DFT results

| crystal | system | method | remark | closest F-Si separation at the solute atom [Å] | Q_Bader(F solute) [e] | F solute Voronoi volume [Å^3] |
|---|---|---|---|---|---|---|
| F at the Cu(111)/3C-SiC(111) coincidence interface with Si-terminated SiC | preferred site, area per solute 0.72 nm², surface cell ratio 13:9, relative rotation 13.9°, residual SiC strain -1.4% / -1.4% | r2SCAN meta-GGA | an idealized interface, with no sites tried inside the SiC | 1.64 | -0.92 | 13.6 |